m-zirconium oxide, N-Al pair (NO–AlZr), in its lowest form at each charge
functional: hybrid DFT (HSE06)
remark: the supercell may bias an open shell's anisotropy; not checked against measurements
change in defect formation energy at -1.5% volumetric strain under hydrostatic deformation, charge state +3, Fermi level at the VBM: 11 meV
change in defect formation energy at +1.5% volumetric strain under hydrostatic deformation, charge state +3, Fermi level at the VBM: -72 meV
formation enthalpy change of the defect in charge state +3 with -2% equibiaxial strain in the (001) plane, Fermi energy at the valence-band edge: -77 meV
formation enthalpy change of the defect in charge state +3 with +2% equibiaxial strain in the (001) plane, Fermi energy at the valence-band edge: -167 meV
ΔE$_{f}$ (q = +3, E$_{F}$ = E$_{VBM}$) at -1% strain under uniaxial stress along [100]: -28 meV
ΔE$_{f}$ (q = +3, E$_{F}$ = E$_{VBM}$) at +1% strain under uniaxial stress along [100]: -2 meV

monoclinic hafnium dioxide in P2$_{1}$/c, H-In pair (H$_{i}$–In$_{Hf}$), in its lowest form at each charge
functional: hybrid DFT (HSE06)
remark: the pair may not be bound; not checked against measurements
change in defect formation energy at -1.5% volumetric strain under hydrostatic deformation, charge state -2, Fermi level at the VBM: 173 meV
change in defect formation energy at +1.5% volumetric strain under hydrostatic deformation, charge state -2, Fermi level at the VBM: -132 meV
formation enthalpy change of the defect in charge state -2 with +2% equibiaxial strain in the (001) plane, Fermi energy at the valence-band edge: -335 meV
ΔE$_{f}$ (q = -2, E$_{F}$ = E$_{VBM}$) at -1% strain under uniaxial stress along [100]: 154 meV
ΔE$_{f}$ (q = -2, E$_{F}$ = E$_{VBM}$) at +1% strain under uniaxial stress along [100]: -148 meV